DFT results

Formula; Symmetry; System; Method; Remark; Magnetic moment [μB/atom]
Cl₅Cs₂Ni (100) surface; No. 107; 18.0 Å thick film; LDA; -; 0.12
GeMn₂ (001) surface; No. 139; 12.3 Å thick film; r2SCAN; -; 1.64
AgPt₄; -; (101) slab, ~10 Å slab cut parallel to {531} of the cubic parent structure, with Rh occupying the outermost Pt sites; HISS; doubtful; 0.53
perovskite CrErO₃; -; -; HSE12; -; 1.20
Fe₃Ni₅Pt₂; No. 10; -; r2SCAN; -; 1.32
corundum-type O₃V₂; No. 167; -; HSE12; -; 0.80
Fe4Co3Pd; I4/mmm; (100) surface, 3.8 Å film; PBEsol+SOC; -; 2.15
Co₂CuF₈Sr (010) surface; No. 65; 10.8 Å thick film; HISS; -; 0.58